Simulation summary

With HSE06, we obtain for the (110) surface plane of Pd3Ta2 (I4/mmm, no. 139) (4.0 Å slab) a density of electronic states g(E) within roughly 0.2 eV on either side of the Fermi level of 0.727 states/eV per atom.
Calculations on CuY2Mg2 (Ibam, no. 72) with BEEF-vdW yield a density of electronic states g(E) within roughly 0.2 eV on either side of the Fermi level of 0.800 states/eV per atom.
With PBEsol, we obtain for the (100) surface plane of β-MoB (Cmcm, no. 63) (7.8 Å slab) a density of electronic states g(E) within roughly 0.2 eV on either side of the Fermi level of 0.633 states/eV per atom.
With PBEsol, we obtain for the (10-10) surface plane of PtTi6Te2 (P-62m, no. 189) (6.2 Å slab) a density of electronic states g(E) within roughly 0.2 eV on either side of the Fermi level of 1.652 states/eV per atom.
With r²SCAN, we obtain for the (100) surface of TaCo4Ga3 (I4/mmm) (10.2 Å film) a density of electronic states g(E) within roughly 0.2 eV on either side of the Fermi level of 0.457 states/eV per atom, a spin polarization near E_F of -11.96 % and a maximum site-projected spin moment of 1.311 μ_B.
Calculations on the (11-20) surface plane of AlAu6La2 (P-3m1, no. 164) (6.3 Å slab) with r²SCAN+SOC yield a density of electronic states g(E) within roughly 0.2 eV on either side of the Fermi level of 0.479 states/eV per atom.
Calculations on the (0001) surface plane of IrCaO3 (R-3, no. 148) (19.4 Å slab) with HSE06 yield a density of electronic states g(E) within roughly 0.2 eV on either side of the Fermi level of 0.100 states/eV per atom, a spin polarization near E_F of -100 % and a maximum site-projected spin moment of 0.587 μ_B.
Calculations on Co3W (Pmmn, no. 59) with PBEsol yield a density of electronic states g(E) within roughly 0.2 eV on either side of the Fermi level of 0.873 states/eV per atom, a spin polarization near E_F of -16.31 % and a maximum site-projected spin moment of 0.626 μ_B.